First-principles data

Formula	Case	Method	Remark	Monolayer 2D elastic constant C11 [N/m]	Monolayer 2D elastic constant C12 [N/m]
R-stacked bilayer MoS2 sliding from the AbA BcB to the AbA CaC configuration	at -2% biaxial strain, sites lettered from the bottom, anions in capitals	DFT (LDA)	not checked against measurements	169.5	37.0
α-In2Se3/α-In2Se3 bilayer (top layer fourfold side down, bottom layer fourfold side up) undergoing interlayer translation from AcBbA BcCaB to AcBbA CaAbC	at -4% biaxial strain, sites lettered from the bottom, anions in capitals	rev-vdW-DF2	not checked against measurements	84.4	38.3